| Formula | Symmetry | Functional | Remark | Result |
|---|---|---|---|---|
| Ag6HgAl6O13 | R-3 | r²SCAN | - | atomic volume 11.4 Å^3/atom |
| (100)-oriented RhSnCl₅ surface | P2₁, monoclinic | r²SCAN | - | surface energy per unit area 0.02 J m-2 |
| TmAgS₂ | Pnma, orthorhombic | derived from a search for surface states (r2SCAN) | may differ on a face or cut of like energy; 4f levels left out | bulk bandgap retention at the surface with a semilocal functional 100 % |
| La₃O₃(O₂)₂ | C2/m, monoclinic | r²SCAN | - | atomic volume 15.3 Å^3/atom |
| EuSn22WO48 | Cmm2 | r²SCAN | - | atomic volume 12.3 Å^3/atom |
| (0001)-oriented hexagonal GeO₂ surface | - | r²SCAN | - | ionization energy 8.70 eV |
| (001)-oriented PdPtRu₂Te₈ surface | P-1, triclinic | r2SCAN+rVV10 | - | surface energy per unit area 0.67 J m-2 |
| Cs₇BaPd₁₂S₁₆ | Cm, monoclinic | r²SCAN | the magnetic order is undecided | largest atom-resolved magnetic moment 0.14 μ_B; net magnetization 0.01 T; absolute spin polarisation at the Fermi level 23 % |